Relaxed structures from a DFT study of these cases:
- an O vacancy with Mg in place of Hf beside it near the interface of monoclinic HfO2(001) on amorphous SiO2
- an O vacancy near the interface of monoclinic HfO2(001) on amorphous SiO2

They can include metastable forms and reference structures, such as a clean host or a free molecule. Learned potentials proposed many of the starting structures, and made any amorphous part.

A periodic cell (Hf49MgO177Si39), relaxed in r2SCAN:
266
Lattice="11.4649 0 0 0.1224 11.5557 0 0 0 26.6217" pbc="T T T"
O 10.5 1.845 0.104
O 0.55 4.085 0.051
O 2.893 8.643 0.108
O 7.947 8.84 0.123
O 3.462 11.324 0.099
O 1.177 6.738 0.213
O 6.153 4.165 0.308
O 2.788 2.299 0.507
O 9.653 5.296 0.539
O 0.596 9.317 0.514
O 7.456 0.269 0.599
Hf 5.689 11.405 0.68
O 5.463 7.017 0.766
Hf 3.553 6.777 0.974
Hf 10.007 9.014 0.984
Hf 0.787 2.233 1.222
Hf 7.763 4.491 1.247
Hf 9.127 0.787 1.395
Hf 4.727 3.186 1.379
Hf 0.141 5.584 1.588
Hf 2.416 10.095 1.563
Hf 6.828 7.992 1.688
O 1.209 0.318 1.788
O 8.313 2.687 1.811
O 3.622 4.893 1.765
O 5.868 9.739 1.905
O 10.646 7.358 2.019
O 5.472 1.442 2.356
O 10.133 10.689 2.401
O 0.916 3.772 2.544
O 7.754 6.163 2.47
O 3.297 8.35 2.583
O 10.818 1.743 2.734
O 8.623 8.662 2.733
O 6.302 4.015 2.832
O 1.689 6.268 2.829
O 3.859 10.952 2.805
O 3.53 2.834 3.222
O 10.331 5.113 3.234
O 8.127 0.545 3.265
O 1.239 9.721 3.266
O 5.89 7.57 3.504
Hf 7.146 2.286 3.689
Hf 2.627 4.61 3.706
Hf 9.503 6.966 3.724
Hf 0.335 11.549 3.652
Hf 4.844 9.342 3.769
Hf 3.976 1.049 4.033
Hf 1.783 7.93 4.143
Hf 8.669 10.3 4.096
Hf 10.864 3.348 4.151
Hf 6.329 5.681 4.181
O 1.946 0.732 4.442
O 8.857 3.023 4.509
O 4.332 5.376 4.486
O 6.663 9.996 4.485
O 11.24 7.536 4.592
O 5.863 1.304 5.039
O 10.546 10.543 5.045
O 1.309 3.623 5.1
O 8.228 5.924 5.122
O 3.657 8.233 5.174
O 11.157 1.462 5.317
O 6.601 3.766 5.402
O 2.072 6.066 5.427
O 8.963 8.382 5.393
O 4.394 10.707 5.389
O 3.589 2.05 5.883
O 1.377 8.999 5.921
O 8.271 11.327 5.892
O 10.494 4.387 5.955
O 5.969 6.582 6.072
Hf 1.597 1.704 6.29
Hf 6.296 10.941 6.322
Hf 8.478 4.04 6.352
Hf 3.943 6.334 6.388
Hf 10.867 8.608 6.359
Hf 9.901 0.418 6.69
Hf 5.308 2.708 6.723
Hf 0.769 5.041 6.786
Hf 7.712 7.348 6.81
Hf 3.133 9.626 6.778
O 8.982 2.241 7.144
O 4.359 4.491 7.144
O 2.221 11.46 7.145
O 6.762 9.14 7.162
O 11.367 6.858 7.276
O 10.891 10.287 7.64
O 6.198 1.02 7.685
O 1.636 3.329 7.704
O 8.566 5.635 7.777
O 4.021 7.924 7.776
O 0.086 1.259 7.899
O 7.008 3.591 8.019
O 2.449 5.877 8.042
O 9.382 8.161 8.045
O 4.8 10.484 8.008
O 8.784 0.065 8.449
O 4.212 2.341 8.516
O 1.999 9.239 8.501
O 11.133 4.683 8.622
O 6.687 7.048 8.711
Hf 7.882 1.831 8.913
Hf 1.086 11.072 8.912
Hf 3.307 4.144 8.962
Hf 5.742 8.843 9.04
Hf 10.253 6.502 9.087
Hf 0.093 2.816 9.339
Hf 9.436 9.859 9.343
Hf 4.714 0.542 9.374
Hf 7.102 5.196 9.406
Hf 2.496 7.499 9.4
O 5.083 4.91 9.791
O 7.461 9.55 9.825
O 2.736 0.029 9.905
O 9.56 2.418 9.893
O 0.55 6.996 10.001
O 11.346 9.919 10.169
O 6.602 0.869 10.309
O 1.946 3.128 10.287
O 0.459 0.985 10.412
O 8.96 5.35 10.399
O 4.388 7.748 10.377
O 7.237 3.365 10.631
O 2.831 5.558 10.624
O 5.149 10.188 10.64
O 9.675 7.902 10.792
O 4.248 1.746 11.014
O 9.188 11.041 10.997
O 2.106 8.853 11.085
O 11.154 3.794 11.257
Hf 2.233 1.273 11.51
Hf 9.113 3.644 11.547
Hf 4.736 5.92 11.548
O 6.719 6.168 11.469
Hf 0.093 8.242 11.739
Mg 10.941 11.359 11.68
Hf 7.449 10.569 11.759
Hf 6.005 2.205 11.867
Hf 1.415 4.632 11.945
Hf 3.755 9.38 11.859
Hf 8.355 7.066 12.417
O 5.087 4.008 12.489
O 7.448 8.778 12.488
O 1.489 6.855 12.612
O 3.541 11.309 12.648
O 5.908 0.171 12.72
O 2.459 3.048 12.774
O 0.846 0.499 12.851
O 7.85 2.295 12.95
O 4.047 7.633 12.94
O 11.405 9.843 12.851
O 9.225 4.817 13.148
O 10.419 6.983 13.153
O 3.288 5.298 13.259
Si 3.849 3.538 13.536
O 8.556 11.395 13.471
O 4.545 1.961 13.596
O 0.397 4.752 13.615
Si 2.765 6.815 13.599
Si 4.606 0.337 13.686
Si 10.492 5.505 13.945
O 1.998 9.489 14.029
Si 0.899 10.87 14.013
Si 7.939 1.157 14.19
O 8.028 6.88 14.388
O 6.46 0.93 14.997
O 4.466 11.048 15.024
O 1.808 0.169 15.118
O 3.86 3.736 15.114
O 2.539 7.218 15.14
O 11.076 10.856 15.065
O 10.366 5.329 15.546
Si 1.919 8.692 15.471
O 8.466 1.894 15.609
O 9.236 8.891 15.56
Si 8.258 7.608 15.801
O 0.383 8.556 15.918
Si 10.605 9.628 15.989
Si 3.132 11.126 15.987
Si 6.976 1.731 16.346
O 6.821 8 16.412
O 6.052 3.051 16.543
Si 4.593 3.776 16.535
O 2.776 9.609 16.494
O 4.766 5.348 16.826
O 8.893 6.718 17.026
Si 10.181 5.752 17.094
O 3.407 0.492 17.242
O 10.423 10.141 17.5
O 3.551 3.113 17.57
O 11.498 6.549 17.589
O 6.985 0.927 17.742
O 4.568 7.849 17.66
Si 6.085 8.427 17.77
O 6.263 10.021 17.823
Si 4.153 6.31 17.965
O 2.567 6.136 18.095
Si 3.087 1.721 18.238
O 10.005 4.566 18.218
O 1.521 1.726 18.618
Si 7.005 11.159 18.693
Si 1.126 6.395 18.76
Si 10.109 10.585 19.003
O 6.646 7.811 19.184
O 8.503 10.766 19.182
O 10.784 0.39 19.326
O 4.894 5.838 19.324
O 3.986 1.567 19.551
O 1.215 7.739 19.625
Si 10.714 4.343 19.69
O 0.648 5.168 19.699
Si 0.424 1.463 19.785
O 11.055 2.814 20.023
O 10.692 9.459 20.02
O 6.029 11.341 19.968
Si 6.13 6.556 20.073
O 7.363 5.548 20.301
Si 0.678 8.938 20.528
O 1.818 10.102 20.46
Si 4.816 0.757 20.655
O 9.773 4.858 20.905
O 1.211 0.991 21.143
O 5.752 1.796 21.447
Si 8.304 5.045 21.52
O 5.508 6.923 21.539
Si 2.204 11.232 21.571
O 3.808 11.539 21.557
O 5.193 4.273 21.962
O 7.704 3.623 22.085
O 0.544 8.476 22.078
Si 6.197 3.052 22.327
Si 5.038 5.768 22.577
O 8.299 6.189 22.694
O 1.708 10.626 23.019
O 3.548 5.899 23.128
Si 0.755 9.341 23.425
O 6.033 2.498 23.853
O 6.007 5.831 23.874
Si 7.404 6.598 24
O 10.786 9.809 23.985
O 10.129 0.702 24.336
O 1.71 4.704 24.349
O 7.132 8.163 24.265
O 11.263 2.979 24.413
O 8.282 10.414 24.512
O 3.526 1.431 24.581
Si 3.221 5.197 24.562
O 1.362 8.414 24.604
O 10.71 5.494 24.761
Si 9.809 10.769 24.817
Si 4.802 2.438 24.881
O 4.131 3.898 24.919
Si 0.344 4.36 25.062
Si 11.102 1.61 25.206
O 8.15 6.015 25.322
Si 7.28 9.408 25.305
O 1.131 1.054 25.678
O 3.452 6.218 25.735
O 5.942 10.184 25.725
Si 9.692 6.208 25.786
Si 2.768 1.089 25.976
O 10.144 7.719 26.015
Si 1.394 8.22 26.201
O 5.224 1.835 26.35
O 9.976 10.772 26.437

A periodic cell (Hf49MgO177Si39, charge -2), relaxed in r2SCAN:
266
Lattice="11.4649 0 0 0.1224 11.5557 0 0 0 26.6217" pbc="T T T"
O 10.498 1.846 0.106
O 0.528 4.092 0.06
O 2.882 8.652 0.103
O 7.939 8.841 0.111
O 3.46 11.335 0.083
O 1.168 6.741 0.21
O 6.18 4.18 0.299
O 2.787 2.312 0.505
O 9.64 5.317 0.515
O 0.589 9.325 0.52
O 7.457 0.265 0.619
Hf 5.683 11.418 0.709
O 5.452 7.03 0.775
Hf 3.542 6.792 0.999
Hf 9.999 9.027 0.993
Hf 0.786 2.245 1.232
Hf 7.777 4.501 1.26
Hf 9.129 0.795 1.413
Hf 4.751 3.205 1.386
Hf 0.143 5.596 1.6
Hf 2.422 10.112 1.566
Hf 6.831 7.994 1.695
O 1.207 0.328 1.767
O 8.328 2.696 1.805
O 3.635 4.9 1.751
O 5.88 9.743 1.894
O 10.643 7.367 2.001
O 5.489 1.454 2.344
O 10.146 10.699 2.398
O 0.933 3.784 2.546
O 7.764 6.178 2.469
O 3.312 8.371 2.577
O 10.826 1.76 2.73
O 8.629 8.68 2.726
O 6.313 4.027 2.825
O 1.714 6.287 2.806
O 3.886 10.982 2.767
O 3.574 2.868 3.228
O 10.346 5.133 3.23
O 8.158 0.572 3.285
O 1.269 9.752 3.274
O 5.909 7.597 3.507
Hf 0.229 0.022 3.663
Hf 7.172 2.316 3.708
Hf 2.646 4.631 3.715
Hf 9.517 6.992 3.735
Hf 4.862 9.371 3.769
Hf 3.999 1.069 4.04
Hf 8.685 10.315 4.118
Hf 10.887 3.367 4.171
Hf 6.347 5.701 4.198
Hf 1.801 7.947 4.158
O 1.963 0.797 4.393
O 8.881 3.06 4.496
O 4.35 5.405 4.469
O 6.677 10.043 4.46
O 11.255 7.572 4.565
O 5.895 1.333 5.026
O 10.574 10.569 5.038
O 1.343 3.652 5.096
O 8.258 5.949 5.118
O 3.683 8.267 5.167
O 11.175 1.485 5.305
O 4.405 10.749 5.349
O 6.635 3.797 5.388
O 2.096 6.096 5.41
O 8.983 8.41 5.377
O 3.625 2.057 5.896
O 1.396 8.988 5.925
O 8.302 11.311 5.926
O 10.53 4.397 5.958
O 5.993 6.599 6.057
Hf 1.617 1.739 6.288
Hf 6.303 10.972 6.329
Hf 8.509 4.072 6.372
Hf 3.958 6.367 6.401
Hf 10.879 8.647 6.369
Hf 9.929 0.439 6.722
Hf 5.348 2.751 6.736
Hf 0.807 5.076 6.816
Hf 7.739 7.365 6.823
Hf 3.148 9.667 6.778
O 2.182 11.458 7.033
O 8.99 2.253 7.116
O 4.405 4.539 7.128
O 6.754 9.14 7.099
O 11.374 6.884 7.236
O 10.924 10.309 7.625
O 6.25 1.058 7.657
O 1.692 3.352 7.699
O 8.614 5.66 7.77
O 4.059 7.955 7.769
O 0.126 1.311 7.875
O 4.822 10.529 7.947
O 7.044 3.637 8.002
O 2.489 5.915 8.036
O 9.406 8.213 8.044
O 8.877 0.109 8.524
O 4.311 2.438 8.536
O 2.072 9.304 8.515
O 11.194 4.726 8.619
O 6.701 7.048 8.672
Hf 7.933 1.889 8.935
Hf 1.111 11.123 8.892
Hf 3.364 4.214 8.99
Hf 5.704 8.831 8.977
Hf 10.312 6.564 9.09
Hf 4.734 0.623 9.366
Hf 0.215 2.86 9.355
Hf 7.124 5.224 9.442
Hf 9.443 9.878 9.438
Hf 2.559 7.571 9.497
O 2.747 0.248 9.676
O 7.451 9.492 9.733
O 9.662 2.486 9.842
O 5.136 4.906 9.84
O 0.606 7.074 9.941
O 11.367 10.006 10.16
O 6.673 0.874 10.254
O 2.057 3.191 10.285
O 0.469 1.012 10.4
O 9.01 5.45 10.393
O 4.513 7.738 10.395
O 5.196 10.246 10.545
O 7.369 3.358 10.577
O 2.896 5.598 10.644
O 9.78 7.921 10.769
O 4.391 1.639 11.101
O 2.196 8.785 11.125
O 11.289 3.849 11.246
O 9.046 10.956 11.172
Hf 9.266 3.732 11.486
O 6.776 6.132 11.502
Hf 2.247 1.175 11.561
Hf 7.145 10.42 11.624
Mg 10.886 11.44 11.63
Hf 4.774 5.9 11.654
Hf 0.218 8.296 11.752
Hf 6.222 2.136 11.904
Hf 1.602 4.576 12.023
Hf 3.953 9.456 11.993
O 3.118 11.149 12.321
Hf 8.48 7.027 12.398
O 7.674 8.753 12.445
O 5.163 3.905 12.561
O 1.512 6.814 12.588
O 2.615 2.889 12.787
O 11.314 9.916 12.771
O 6.735 0.462 12.896
O 0.663 0.614 12.912
O 8.165 2.604 12.932
O 4.078 7.577 12.977
O 9.375 4.943 13.099
O 10.532 7.081 13.23
O 5.479 10.175 13.201
O 3.318 5.292 13.261
Si 4.048 3.142 13.545
O 4.915 1.724 13.633
O 0.495 4.739 13.648
Si 2.777 6.795 13.597
Si 10.635 5.577 13.944
O 1.796 9.492 14.039
Si 0.722 10.905 13.996
Si 5.41 0.068 14.068
Si 9.046 2.219 14.321
O 8.04 6.842 14.372
O 4.174 11.296 14.934
O 10.808 10.798 14.972
O 3.752 3.503 15.063
O 2.439 7.228 15.119
O 1.497 0.114 15.251
O 6.388 0.266 15.386
Si 1.835 8.712 15.466
O 8.03 2.225 15.618
O 10.459 5.383 15.552
O 9.159 8.829 15.709
Si 8.197 7.526 15.803
Si 2.97 11.164 15.943
O 0.328 8.617 16.044
Si 10.513 9.64 16.032
Si 6.775 1.477 16.352
O 6.747 7.916 16.388
O 2.772 9.598 16.438
Si 4.351 3.565 16.538
O 5.664 2.633 16.64
O 4.635 5.135 16.807
O 8.786 6.576 17.019
Si 10.149 5.728 17.096
O 3.211 0.429 17.297
O 10.343 10.281 17.51
O 3.196 3.074 17.557
O 4.495 7.71 17.579
O 11.373 6.598 17.71
Si 5.986 8.351 17.721
O 7.108 0.826 17.811
O 6.162 9.944 17.837
Si 4.066 6.179 17.9
O 2.474 6.059 18.051
O 10.014 4.489 18.18
Si 2.882 1.656 18.26
O 1.334 1.595 18.709
Si 6.947 11.058 18.709
Si 1.079 6.358 18.786
O 6.539 7.741 19.144
Si 10.007 10.511 19.052
O 4.801 5.75 19.284
O 8.394 10.557 19.275
O 10.585 0.324 19.549
O 3.869 1.582 19.534
Si 10.665 4.305 19.678
O 0.612 5.107 19.71
O 1.27 7.667 19.697
Si 0.266 1.397 19.899
O 5.926 11.32 19.945
Si 6.025 6.492 20.025
O 10.672 9.325 19.952
O 10.942 2.783 20.1
O 7.266 5.495 20.268
Si 0.657 8.886 20.526
O 1.746 10.1 20.471
Si 4.73 0.765 20.611
O 9.702 4.884 20.851
O 1.096 0.963 21.246
O 5.681 1.803 21.398
Si 8.237 5.04 21.477
O 5.418 6.891 21.49
O 3.736 11.553 21.544
Si 2.142 11.217 21.594
O 5.141 4.263 21.979
O 7.657 3.616 22.061
O 0.5 8.458 22.087
Si 6.15 3.036 22.3
Si 4.993 5.766 22.573
O 8.243 6.207 22.631
O 1.702 10.582 23.043
O 3.514 5.903 23.147
Si 0.726 9.316 23.435
O 6.013 2.466 23.823
O 5.984 5.867 23.85
Si 7.388 6.625 23.963
O 10.761 9.806 23.98
O 7.119 8.189 24.244
O 10.13 0.704 24.333
O 11.23 2.993 24.421
O 1.719 4.664 24.375
O 8.269 10.432 24.511
O 3.516 1.45 24.58
Si 3.217 5.196 24.587
O 1.332 8.392 24.611
O 10.729 5.519 24.754
Si 9.799 10.775 24.82
Si 4.803 2.44 24.879
O 4.16 3.913 24.915
Si 0.334 4.364 25.074
Si 11.094 1.616 25.211
O 8.165 6.037 25.259
Si 7.267 9.424 25.307
O 1.129 1.069 25.661
O 5.934 10.205 25.727
O 3.443 6.222 25.751
Si 9.693 6.233 25.768
Si 2.762 1.104 25.978
O 10.141 7.742 26.001
Si 1.382 8.225 26.212
O 5.232 1.849 26.344
O 9.972 10.778 26.433

A periodic cell (Hf49MgO177Si39, charge +2), relaxed in HSE06:
266
Lattice="11.4649 0 0 0.1224 11.5557 0 0 0 26.6217" pbc="T T T"
O 0.542 4.062 0.048
O 10.493 1.819 0.115
O 2.875 8.62 0.085
O 7.942 8.828 0.128
O 3.444 11.302 0.107
O 1.175 6.72 0.213
O 6.124 4.125 0.319
O 2.779 2.273 0.512
O 0.586 9.285 0.492
O 7.448 0.245 0.627
O 9.639 5.264 0.552
Hf 5.685 11.38 0.647
O 5.453 6.992 0.765
Hf 3.542 6.758 0.927
Hf 9.999 8.989 0.972
Hf 0.782 2.206 1.216
Hf 7.734 4.465 1.24
Hf 9.118 0.766 1.404
Hf 4.692 3.161 1.375
Hf 2.387 10.066 1.545
Hf 0.117 5.564 1.572
Hf 6.809 7.981 1.676
O 1.19 0.293 1.812
O 8.29 2.663 1.829
O 3.592 4.88 1.774
O 5.822 9.712 1.895
O 10.63 7.338 2.037
O 5.444 1.429 2.373
O 10.112 10.665 2.429
O 0.879 3.754 2.542
O 7.727 6.142 2.468
O 3.256 8.328 2.573
O 10.809 1.713 2.747
O 8.601 8.639 2.745
O 6.284 3.994 2.833
O 1.642 6.242 2.843
O 3.815 10.921 2.82
O 3.477 2.799 3.212
O 10.302 5.086 3.234
O 8.12 0.521 3.29
O 1.2 9.689 3.261
O 5.864 7.549 3.497
Hf 7.11 2.248 3.669
Hf 2.589 4.581 3.678
Hf 9.478 6.932 3.709
Hf 4.806 9.31 3.745
Hf 0.307 11.511 3.654
Hf 3.937 1.02 4.021
Hf 10.823 3.319 4.136
Hf 1.734 7.904 4.123
Hf 8.643 10.272 4.105
Hf 6.294 5.658 4.155
O 1.911 0.69 4.478
O 8.824 2.985 4.526
O 4.296 5.34 4.485
O 6.631 9.997 4.471
O 11.2 7.513 4.624
O 5.823 1.266 5.047
O 1.262 3.584 5.106
O 8.18 5.892 5.122
O 10.519 10.508 5.11
O 3.597 8.204 5.165
O 11.118 1.424 5.348
O 6.567 3.722 5.399
O 2.03 6.024 5.421
O 8.931 8.347 5.408
O 4.351 10.665 5.388
O 3.556 2.033 5.879
O 10.452 4.362 5.945
O 1.328 8.995 5.926
O 8.248 11.278 5.939
O 5.925 6.548 6.054
Hf 1.564 1.706 6.272
Hf 8.448 4.001 6.325
Hf 3.904 6.289 6.342
Hf 6.257 10.922 6.291
Hf 10.829 8.583 6.368
Hf 9.875 0.386 6.725
Hf 5.278 2.684 6.703
Hf 3.078 9.608 6.748
Hf 0.72 5.014 6.767
Hf 7.665 7.31 6.774
O 6.66 9.075 7.104
O 8.968 2.208 7.187
O 4.32 4.46 7.153
O 2.217 11.468 7.213
O 11.307 6.824 7.292
O 6.158 0.998 7.689
O 1.595 3.317 7.717
O 8.527 5.616 7.766
O 3.949 7.902 7.753
O 10.874 10.242 7.785
O 0.07 1.229 7.931
O 6.984 3.563 8.006
O 2.404 5.844 8.021
O 4.745 10.455 7.997
O 9.323 8.159 8.075
O 8.758 0.035 8.516
O 4.162 2.305 8.521
O 1.93 9.216 8.509
O 11.071 4.63 8.602
O 6.625 6.987 8.684
Hf 7.846 1.827 8.921
Hf 3.258 4.112 8.935
Hf 5.632 8.742 8.918
Hf 1.094 11.092 8.9
Hf 10.14 6.416 9.052
Hf 4.663 0.524 9.325
Hf 2.426 7.445 9.349
Hf 0.035 2.8 9.361
Hf 7.077 5.139 9.405
Hf 9.341 9.838 9.372
O 7.388 9.479 9.689
O 5.051 4.862 9.794
O 9.543 2.315 9.978
O 0.467 6.921 9.998
O 2.836 11.458 9.99
O 6.524 0.816 10.281
O 1.918 3.042 10.299
O 4.304 7.715 10.336
O 11.275 9.867 10.308
O 8.911 5.256 10.369
O 0.416 0.925 10.47
O 7.241 3.258 10.584
O 2.775 5.497 10.595
O 5.154 10.114 10.607
O 9.615 7.8 10.814
O 4.198 1.636 11.036
O 2.02 8.733 11.062
O 11.141 3.783 11.244
O 8.997 10.955 11.164
Hf 2.208 1.242 11.498
Hf 4.692 5.864 11.518
O 6.674 6.132 11.498
Hf 7.148 10.409 11.495
Hf 9.092 3.535 11.647
Hf 11.531 8.001 11.676
O 11.296 10.029 11.74
Hf 5.975 2.174 11.849
Hf 3.683 9.323 11.751
Mg 10.488 0.392 11.969
Hf 1.397 4.553 11.955
O 4.979 3.947 12.394
Hf 8.312 7.031 12.446
O 7.351 8.748 12.451
O 1.469 6.749 12.564
O 3.58 11.177 12.735
O 6.016 0.133 12.787
O 2.443 2.983 12.801
O 3.955 7.67 12.925
O 0.878 0.534 12.967
O 9.625 1.781 13.149
O 7.481 2.807 13.089
O 9.218 4.938 13.1
O 10.464 7.046 13.215
O 3.296 5.292 13.26
Si 3.839 3.483 13.525
O 4.597 1.917 13.603
O 0.358 4.731 13.603
Si 2.723 6.784 13.572
Si 4.646 0.296 13.655
Si 10.489 5.528 13.966
O 1.659 9.633 14.015
Si 8.393 2.001 14.201
Si 1.069 11.191 14.283
O 8.124 6.974 14.425
O 7.389 0.858 14.897
O 11.034 10.932 14.87
O 2.357 7.299 15.043
O 3.824 3.718 15.084
O 4.653 11.257 15.135
O 1.96 0.284 15.368
Si 1.848 8.785 15.441
O 10.374 5.333 15.554
O 9.27 9.044 15.555
O 8.515 2.704 15.705
Si 8.37 7.697 15.839
Si 10.59 9.827 16.014
O 0.404 8.814 16.124
Si 3.351 11.139 16.125
Si 7.234 1.779 16.286
O 2.962 9.574 16.3
O 5.926 2.734 16.371
Si 4.579 3.628 16.496
O 6.936 8.007 16.468
O 4.857 5.168 16.859
O 9.113 6.879 17.039
Si 10.305 5.795 17.108
O 10.387 10.558 17.413
O 3.523 0.328 17.494
O 3.499 2.971 17.486
O 0.242 6.495 17.502
O 7.256 0.889 17.624
O 4.682 7.741 17.618
Si 6.155 8.413 17.807
O 6.303 10.017 17.823
Si 4.288 6.202 17.97
O 2.705 6.052 18.139
Si 3.111 1.666 18.335
O 10.077 4.663 18.267
Si 7.078 11.183 18.638
O 1.539 1.601 18.655
Si 1.26 6.393 18.752
Si 10.128 10.675 19.009
O 6.692 7.831 19.234
O 8.523 10.732 19.223
O 5.051 5.771 19.315
O 10.749 0.445 19.511
O 1.35 7.775 19.557
O 3.999 1.718 19.659
Si 10.79 4.405 19.736
O 0.706 5.251 19.745
O 10.792 9.428 19.8
O 6.047 11.481 19.834
Si 0.464 1.478 19.871
O 11.176 2.88 20.028
Si 6.214 6.55 20.108
O 7.466 5.577 20.35
Si 0.744 8.958 20.445
O 1.851 10.149 20.427
Si 4.864 0.807 20.665
O 9.844 4.856 20.968
O 1.273 1.012 21.212
O 5.836 1.756 21.511
O 5.527 6.894 21.544
O 3.87 11.523 21.522
Si 8.372 5.039 21.575
Si 2.262 11.229 21.577
O 5.246 4.24 21.96
O 0.529 8.52 21.996
O 7.757 3.62 22.126
Si 6.255 3.039 22.364
Si 5.056 5.73 22.569
O 8.34 6.171 22.756
O 1.771 10.58 23.004
O 3.557 5.838 23.099
Si 0.771 9.324 23.381
O 6.053 2.503 23.893
O 6.007 5.808 23.876
Si 7.399 6.572 24.025
O 10.819 9.815 23.966
O 10.124 0.685 24.349
O 1.69 4.698 24.338
O 7.128 8.134 24.281
O 11.256 2.957 24.417
Si 3.21 5.162 24.535
O 8.303 10.373 24.503
O 3.529 1.397 24.583
O 1.341 8.375 24.568
O 10.685 5.46 24.774
Si 9.824 10.743 24.809
Si 4.798 2.416 24.882
O 4.102 3.86 24.924
Si 0.334 4.339 25.058
Si 11.093 1.594 25.213
Si 7.291 9.386 25.297
O 8.121 5.99 25.366
O 1.125 1.051 25.7
O 3.446 6.189 25.705
O 5.956 10.171 25.711
Si 9.671 6.171 25.797
Si 2.767 1.069 25.975
O 10.131 7.677 26.035
Si 1.381 8.192 26.168
O 5.199 1.804 26.358
O 9.972 10.743 26.436
